Benchmark for MgIn2Te4 (I-42m)

### Lattice constant a
| source | value | notes |
|---|---|---|
| r2SCAN | 6.282 Å | calculated |
| expt. | 6.15 Å | β-Cu2HgI4 type, X-ray diffraction |

### Density
| source | value | notes |
|---|---|---|
| rev-vdW-DF2 | 5.12 g/cm³ | calculated |
| r2SCAN | 5.035 g/cm³ | calculated |
| r2SCAN+rVV10 | 5.17 g/cm³ | calculated |
| HSE06 | 5.05 g/cm³ | calculated |
| expt. | 5.39 g/cm³ | β-Cu2HgI4 type |

### Lattice constant c
| source | value | notes |
|---|---|---|
| r2SCAN | 12.78 Å | calculated |
| expt. | 12.3 Å | β-Cu2HgI4 type, X-ray diffraction |